Computed values

InGaZnO$_4$ in the amorphous state, Ga atom (bonded to 5 O; 3.18 Å from the defect) at interstitial H (charge -1; as H on metal; nearest metals Ga at 1.6 Å, Zn at 2.9 Å, Ga at 3.2 Å, In at 3.2 Å and Ga at 3.3 Å) | LAK on r2SCAN geometries (remark: such values missed their lab check; a learned potential made the glass; usually not the lowest form at this charge) | ⁷¹Ga QCC (C_Q) -20.2 MHz